DFT results

hydroxylated w-ZnO(0001) with a bridging OH coverage of 5.6 nm⁻², surface Zn atom (bonded to 3 O, and to N of the adsorbate; 1.6 Å below the adsorbate-free surface's top heavy atom) beside intact adsorbed aniline, θ = 0.92 nm⁻² by PBEsol ΔSCF on r2SCAN+rVV10 geometries (remark: the slab has an unscreened polarization field; the slab's own field lowers the top's lines by roughly 0.2 eV against the substrate's; its calibration, in a metal, may not carry over; a bond of the surface opens) -> Zn 2p3/2 XPS binding energy referred to the vacuum level of the surface before adsorption and calibrated to a single measured peak 1024.25 eV
bare zinc-blende ZnS(110) by HSE06 ΔSCF on r2SCAN+rVV10 geometries (remark: its lab check passed, but had no case like this; its calibration, in a metal, may not carry over) -> interior Zn 2p3/2 BE (depth ≈ 4 Å, vs. E_vac, one-point calibration to experiment) 1027.37 eV
bare a-InGaZnO4 surface, surface Zn atom (bonded to 4 O; 1.7 Å below the adsorbate-free surface's top heavy atom) beside reacted ZnEt2 (split into C2H5Zn (on O) and C2H5 (on In)), θ = 0.86 nm⁻² by r2SCAN ΔSCF on r2SCAN+rVV10 geometries (remark: its lab check passed, but had no case like this; one small patch, and a learned potential made the glass; its calibration, in a metal, may not carry over; other products may be lower) -> Zn 2p3/2 XPS binding energy referred to the vacuum level of the surface before adsorption and calibrated to a single measured peak 1027.52 eV
amorphous Al2O3 on amorphous InGa3Zn2O8, mean line of the regular Zn atoms inside the amorphous InGa3Zn2O8 in a stack by r2SCAN ΔSCF on HSE06 geometries (remark: one small model of the interface) -> Zn 2p3/2 core level to amorphous InGa3Zn2O8 VBM energy separation (calibrated to one measured peak) 1019.85 eV
bare, unpassivated NiSi(010) (space group No. 62, Pnma setting, b shortest), Zn atom (in CH3Zn; bonded to C, and to 2 Si and 2 Ni of the surface) of reacted ZnMe2 (split into CH3Zn (on Ni and Si) and CH3 (on Si)), θ = 0.89 nm⁻² by r2SCAN ΔSCF on r2SCAN+rVV10 geometries (remark: its lab check passed, but had no case like this; the thin slab distorts; the surface is metastable, as it has a lower form; its calibration, in a metal, may not carry over; other products may be lower) -> Zn 2p3/2 BE (vs. EF, one-point calibration to experiment) 1021.25 eV
gaseous zinc dichloride (ZnCl2), Zn atom (bonded to 2 Cl), isolated molecule by r2SCAN ΔSCF on r2SCAN+rVV10 geometries (remark: its lab check passed, but lacked some of these elements; its calibration, in a metal, may not carry over) -> Zn 2p3/2 core ionization energy (vacuum-level reference, calibrated using one measured peak) 1030.74 eV
gaseous dimethylzinc (ZnMe2), Zn atom (bonded to 2 C), free gas-phase molecule by r2SCAN ΔSCF on r2SCAN+rVV10 geometries (remark: its lab check passed, but lacked some of these elements; its calibration, in a metal, may not carry over) -> Zn 2p3/2 core ionization energy (vacuum-level reference, calibrated using one measured peak) 1028.69 eV
bare RuAl(110) surface, Zn atom (bonded to 2 C, and to 2 Al and 2 Ru of the surface) of intact adsorbed ZnEt2, θ = 1.00 nm⁻² by RPBE ΔSCF on r2SCAN+rVV10 geometries (remark: its lab check passed, but had no case like this; its calibration, in a metal, may not carry over; at best metastable, as a reacted form is lower) -> Zn 2p3/2 BE (vs. EF, one-point calibration to experiment) 1021.45 eV
bare Ir(111), Zn atom (bonded to 3 Ir of the surface) of the adsorbed product of the step ZnEt* → Zn* + Et* (earlier: ZnEt2 dissociates at its bond to Et), coverage 0.98 per nm² by r2SCAN ΔSCF on r2SCAN+rVV10 geometries (remark: its lab check passed, but had no case like this; its calibration, in a metal, may not carry over; the product may have lower forms) -> Zn 2p3/2 BE (vs. EF, one-point calibration to experiment) 1021.06 eV